First-principles data

According to HSE06+D3(BJ)//r2SCAN+rVV10, a supported Ru_2 cluster on NH₂- and NH-covered β-Si₃N₄(101̄0) (4.5 and 4.5 per nm², respectively) (lowest-energy isomer identified, without surface reaction) (remark: the same calculation in r2SCAN+rVV10 missed its lab check; may include a change of the surface itself) has an Eb = (E_slab + n E_atom − E_cluster/slab)/n of 2.30 eV. According to DFT-PBEsol, a 5-atom Sn cluster on bare tetragonal W2N(001), of the β-Mo2N type (lowest form found, unreacted with the surface) (remark: the same calculation in r2SCAN+rVV10 missed its lab check; the program warned about an electronic state; the surface is metastable, as it has a lower form; the flat form isn't level) has an Eb = (E_slab + n E_atom − E_cluster/slab)/n of 4.71 eV. According to HSE06+D3(BJ)//r2SCAN+rVV10, Ru_2 cluster on the clean m-ZrO₂(1̄11) surface (lowest-energy isomer identified, without surface reaction) (remark: the same calculation in r2SCAN+rVV10 missed its lab check) has an Eb = (E_slab + n E_atom − E_cluster/slab)/n of 3.00 eV. According to DFT-PBEsol, 3-atom Pt cluster on the TiN(111) surface terminated with a monolayer of O substituting for the next N layer (lowest-energy isomer identified, without surface reaction) (remark: the same calculation in r2SCAN+rVV10 missed its lab check; a much lower form may have been missed; rests on an intact structure that is metastable against reacting with the surface; the program warned about an electronic state; an idealized termination) has an Eb = (E_slab + n E_atom − E_cluster/slab)/n of 3.65 eV. According to DFT-PBEsol, Sn_5 cluster on the clean α-Al₂O₃(0001) surface (lowest-energy isomer identified, without surface reaction) (remark: the same calculation in r2SCAN+rVV10 missed its lab check; the program warned about an electronic state; the flat form isn't level) has an Eb = (E_slab + n E_atom − E_cluster/slab)/n of 3.14 eV. At the HSE06+D3(BJ)//r2SCAN+rVV10 level, a 4-atom In cluster on Si(111), with one H on each top Si atom (lowest form found, unreacted with the surface) (remark: the same calculation in r2SCAN+rVV10 missed its lab check; a larger cell may hold a lower, longer shape; rests on an intact structure that is metastable against reacting with the surface) shows an Eb = (E_slab + n E_atom − E_cluster/slab)/n of 1.55 eV and a reaction energy for dissociation into adsorbed fragments of 2 and 2 atoms of 1.48 eV. According to HSE06+D3(BJ)//r2SCAN+rVV10, Cu_n (n = 4) on bare rutile-phase TiO₂(110) (lowest-energy isomer identified, without surface reaction) (remark: the same calculation in r2SCAN+rVV10 missed its lab check; depends on the slab's thickness) has an Eb = (E_slab + n E_atom − E_cluster/slab)/n of 2.24 eV and a reaction energy for dissociation into adsorbed fragments of 2 and 2 atoms of 0.35 eV. At the rev-vdW-DF2 level, Ni_5 on α-cristobalite SiO₂(101) with 4.9 F/nm² (lowest-energy isomer identified, without surface reaction) (remark: the same calculation in r2SCAN+rVV10 missed its lab check; the program warned about an electronic state) shows an Eb = (E_slab + n E_atom − E_cluster/slab)/n of 2.60 eV.